DFT results

Within r2SCAN+rVV10, orthorhombic RuNiCuAl3 [Amm2] is found to have a density of states within about 0.2 eV of the Fermi level of 0.495 states/eV per atom.

GeBi2Se4 [R-3m] (at 1.5 GPa) was studied in r2SCAN+rVV10 (remark: without LO-TO splitting), where its highest zone-center phonon frequency equals 193 cm-1.

In5P2Sb3 [R3m] was studied in DFT-PBEsol (remark: doubtful), where its mean lattice thermal conductivity at 300 K equals 7.866 W/(m K), its lattice thermal conductivity along the c axis at 300 K equals 6.232 W/(m K) and its mean lattice thermal conductivity at 300 K with a single isotope of each element equals 7.898 W/(m K).

monoclinic K2GeBr4 [C2/m] was studied in DFT-PBEsol, where its hole mass (harmonic mean over directions) equals 1.022 m_e, its shear modulus (Hill average) equals 9.55 GPa, its Young's modulus (Hill average) equals 24.18 GPa, its Poisson's ratio (Hill average) equals 0.265 and its longitudinal speed of sound in a polycrystal equals 2.882 km/s.